DFT-PBEsol predicts that Au6Bi5In [R32, rhombohedral] has a ΔHf of -0.09 eV per atom. DFT-PBEsol gives neutral boron at an interstitial site in CaGaIn6 [P4/mmm, tetragonal] (32-atom cell, from the pure elements) a formation energy E_f of 1.73 eV. PET-OMat-S (machine-learned potential) gives Mg substituting for Mn in Mn2Fe2Co [I4/mmm] (1 in 10) a substitution energy E_sub of 1.08 eV. PBEsol+DMFT gives MnAuAg [I4mm] a largest local d moment surviving at long times in the paramagnet of 3.834 μB and a max. instantaneous d moment of 3.921 μB. DFT-HSE06 predicts that the Al2InPd8(100) surface [C2/m, monoclinic] (19.3 Å film) has a vacuum work function of 4.44 eV. DFT (LDA) predicts that the ordered Rb0.5K1.5NaAs(11-20) surface [P3m1, trigonal] (5.3 Å film) (remark: doubtful: it includes the strain energy of another functional's geometry) has a surface energy γ of 0.27 J m⁻². MACE-MPA-0 (machine-learned potential) gives Ag4Hf5V [Cmmm, orthorhombic] a Debye temperature derived from elastic moduli of 216.8 K. WC gives Hf3In2Ir2PdZn [Amm2, orthorhombic] a density of states within about 0.4 eV of the Fermi energy of 0.488 states/eV per atom. DFT-HSE06 gives a neutral Ag vacancy (8-fold site) in SrAg3Al2 [Cmcm] (24-atom cell) a density of states within about 0.4 eV of the Fermi energy of 0.340 states/eV per atom. DFT-PBEsol gives Ti2Al5 [C2/m] a density of states within about 0.2 eV of the Fermi energy of 0.581 states/eV per atom. DFT-r2SCAN predicts that a neutral carbon vacancy (next to 5 Ta and 1 Ti) in C5Ta3TiV [I4mm, tetragonal] (50-atom cell) has an average outward movement of the atoms coordinating the defect site of 0.081 Å and a largest atomic shift in the host crystal of 0.203 Å. PET-OMat-S (machine-learned potential) gives AgAl6Cu2Ni [Cm, monoclinic] a ΔHf of -0.25 eV per atom. DFT-PBEsol gives iron at the ruthenium position (next to 4 Mo, 4 Ni and 4 Ru) in MoNi3Ru4 [Pmm2, orthorhombic] (1 in 16) a length of lattice vector a of 2.667 Å, a b lattice parameter of 8.329 Å, a unit-cell edge length c of 4.488 Å, an average of the 12 shortest interatomic distances from the doping site of 2.586 Å and a per-atom volume change ΔV/V0 of -0.778 %. DFT-HSE06 gives the AuCa2Ga(010) surface [Amm2, orthorhombic] (6.1 Å film) a calculated energy gap of 0.00 eV. PBEsol+DMFT gives a neutral manganese vacancy in Mn2S6Ta [C2/m, monoclinic] (27-atom cell) a largest local d moment surviving at long times in the paramagnet of 2.922 μB and a max. instantaneous d moment of 3.190 μB. DFT-PBEsol gives CGe13 [I-4m2, tetragonal] a density of states within about 0.4 eV of the Fermi energy of 0.105 states/eV per atom.